{"formula": "Na2InCO7P", "sg": "P2_1/m, monoclinic", "xc": "r²SCAN", "mean Bader effective charge Q_B of Na [e]": 0.90, "mean Bader effective charge Q_B of In [e]": 2.05, "mean Bader effective charge Q_B of C [e]": 2.35, "mean Bader effective charge Q_B of P [e]": 3.88, "mean Bader effective charge Q_B of O [e]": -1.44}